{"formula": "HfI4 over Ru(0001) partly covered by a (2×2) O adlayer of one-quarter monolayer in hcp threefold hollows", "case": "adsorbed as the whole molecule, 0.99 per square nanometre", "xc": "rev-vdW-DF2", "remark": "partly dissociated, with a bond stretched by over 18%; a bond of the surface opens", "shortest bond length between an Hf atom of the adsorbate and an O atom of the surface [Å]": 1.93}
{"formula": "HfI4 adsorbed on α-quartz SiO2(0001) with 9.7 geminal silanols per nm²", "case": "coverage 0.70 per nm², intact", "xc": "r²SCAN+rVV10", "shortest bond length between an Hf atom of the adsorbate and an O atom of the surface [Å]": 2.35, "d_min(H···I) for O-H···I hydrogen bonds donated by the surface [Å]": 2.68, "largest change in Hf–I bond distance upon adsorption [Å]": 0.062}
{"formula": "Hf(NEt2)4 adsorbed on W(110), with half a layer of O in threefold hollows (2×1)", "case": "adsorbed as the whole molecule, 0.59 per square nanometre", "xc": "r²SCAN+rVV10", "shortest bond length between an Hf atom of the adsorbate and an O atom of the surface [Å]": 2.80, "largest change in Hf–N bond distance upon adsorption [Å]": 0.063, "largest change in C–H bond distance upon adsorption [Å]": 0.054, "largest change in C–N bond distance upon adsorption [Å]": -0.027}